Calculated properties

* tetragonal hafnium zirconium nitride HfZr4N4 (I4/m, tetragonal), neutral vacancy on the zirconium sublattice, Zr-rich conditions: DFT-r2SCAN unrelaxed formation energy 4.14 eV, change of net moment 0.0 μB
* β-GeTe, neutral vacancy on the tellurium sublattice, Te-rich conditions: r2SCAN+rVV10 (remark: Another defect let the crystal relax to a form that is 11 meV per atom lower, so the crystal is unstable at 0 K, and these numbers are for the undistorted form) unrelaxed formation energy 2.59 eV, change of net moment 0.0 μB
* orthorhombic zinc gallium aluminum oxide ZnGaAlO4 (Imma, orthorhombic), neutral vacancy on the zinc sublattice, Zn-rich conditions: DFT-r2SCAN unrelaxed formation energy 7.68 eV, change of net moment 2 μB
* trigonal LaYPd2Ga2 intermetallic (P-3m1, trigonal), neutral vacancy on the lanthanum sublattice, La-rich conditions: DFT-r2SCAN unrelaxed formation energy 3.98 eV, change of net moment 0.0 μB
* filled skutterudite NdOs4Sb12, neutral vacancy on the osmium sublattice, Os-rich conditions: DFT-r2SCAN unrelaxed formation energy 1.45 eV, change of net moment without 4f moments 0.0 μB
* monoclinic molybdenum telluride MoTe2 (P21/m, monoclinic), neutral vacancy on the tellurium sublattice, lattice site 2e, (x, y, z) = (0.56, 0.25, 0.4), at the Te-rich chemical potential: r2SCAN+rVV10 unrelaxed formation energy 2.31 eV, change of net moment 0.0 μB
* Ba2Zn4GaSi3 (P-4m2), neutral Si vacancy, site 1d at 0 0 0.5, Si-rich: DFT-r2SCAN unrelaxed formation energy 0.89 eV
* TiCoP (Pnma), neutral Co vacancy, Co-rich: DFT-r2SCAN unrelaxed formation energy 1.58 eV, change of net moment 0.0 μB
* trigonal francium bismuth chloride Fr3Bi2Cl9 (P-3m1, trigonal), neutral vacancy on the bismuth sublattice, Bi-rich conditions: r2SCAN+rVV10 (remark: ends as Cl on Bi's site beside a vacancy of Cl) unrelaxed formation energy 7.51 eV, change of net moment 1 μB
* tetragonal CaMg3SiN4 (I41/a, tetragonal), neutral vacancy on the magnesium sublattice, 16f site at (0.02, 0.09, 0.06), Mg-rich conditions: DFT-r2SCAN unrelaxed formation energy 6.00 eV, change of net moment 2 μB
* Fe3Al2Si4 (Cmcm), neutral Al vacancy, Al-rich: DFT-r2SCAN unrelaxed formation energy 2.38 eV, change of net moment 0.0 μB
* CuAu-ordered Ga2AsP, neutral vacancy on the phosphorus sublattice, P-rich conditions: DFT-r2SCAN unrelaxed formation energy 4.35 eV
* trigonal calcium tantalum oxide Ca4Ta2O9 (P-3c1, trigonal), neutral vacancy on the oxygen sublattice, Wyck. 6f, frac. coords [0.26, 0, 0.25], O-rich regime: DFT-r2SCAN unrelaxed formation energy 6.42 eV, change of net moment 0.0 μB
* YTa7O19 (P-6c2), neutral Ta vacancy, site 12l at 0.03 0.33 0.16, Ta-rich: DFT-r2SCAN unrelaxed formation energy 20.50 eV, change of net moment 1 μB
* tetragonal LaVO4 (I41/amd, tetragonal), neutral vacancy on the vanadium sublattice, V-rich conditions: DFT-r2SCAN unrelaxed formation energy 17.70 eV, change of net moment 1 μB
* trigonal zinc sulfide ZnS (P3m1, trigonal), neutral vacancy on the sulfur sublattice, 1a site (0, 0, 0.45), S-rich conditions: DFT-r2SCAN unrelaxed formation energy 4.60 eV, change of net moment 0.0 μB
* trigonal AlGeP (P3m1, trigonal), neutral vacancy on the germanium sublattice, 1a site (0, 0, 0.74), Ge-rich conditions: DFT-r2SCAN unrelaxed formation energy 3.49 eV
* tetragonal SrBiS2F (P4/nmm, tetragonal), neutral vacancy on the fluorine sublattice, F-rich conditions: r2SCAN+rVV10 unrelaxed formation energy 5.80 eV
* Zn8TeSe7 (F-43m), neutral Te vacancy, Te-rich: DFT-r2SCAN unrelaxed formation energy 4.13 eV, change of net moment 0.0 μB
* alpha-Ga2O3 (R-3c), neutral O vacancy, O-rich: DFT-r2SCAN unrelaxed formation energy 5.64 eV, change of net moment 0.0 μB
* Bi2O2S (Pnnm), neutral S vacancy, S-rich: DFT-r2SCAN unrelaxed formation energy 2.61 eV, change of net moment 0.0 μB
* NbFeGe (Amm2), neutral Ge vacancy, site 2a at 0 0 0.59, Ge-rich: DFT-r2SCAN unrelaxed formation energy 2.88 eV, change of net moment 0.6 μB
* Ca2RuO4 (Pbca), neutral Ru vacancy, Ru-rich: DFT-r2SCAN unrelaxed formation energy 6.49 eV
* cubic YScZnAl intermetallic (F-43m, cubic), neutral vacancy on the zinc sublattice, Zn-rich conditions: DFT-r2SCAN unrelaxed formation energy 1.47 eV, change of net moment 0.0 μB